Task: estimate the MS-PBEl result for RbEuO2 [R-3m].
Answer: density of states within about 0.4 eV of the Fermi energy 0.598 states/eV per atom, spin polarization ratio near the Fermi energy 100 % and maximum spin magnetic moment on a single atom 6.068 μ_B